Simulation summary

HgPd (P63/mmc, No. 194) was studied in PBEsol, quasi-harmonic to first order, where its mean linear thermal expansivity at room temperature calculated with the PBEsol functional equals 16.8 ×10⁻⁶ K⁻¹, its PBEsol mean coefficient of linear thermal expansion (CLTE) between 300 and 1000 K equals 17.0 ×10⁻⁶ K⁻¹, its mode-averaged Grüneisen parameter at room temperature calculated with the PBEsol functional equals 2.49 and its PBEsol thermal pressure coefficient at room temperature equals 5.82 MPa/K.
Li6BeO4 (P63mc) was studied in PBEsol, quasi-harmonic to first order, where its mean linear thermal expansivity at room temperature calculated with the PBEsol functional equals 18.3 ×10⁻⁶ K⁻¹, its mode-averaged Grüneisen parameter at room temperature calculated with the PBEsol functional equals 1.26 and its PBEsol thermal pressure coefficient at room temperature equals 4.73 MPa/K.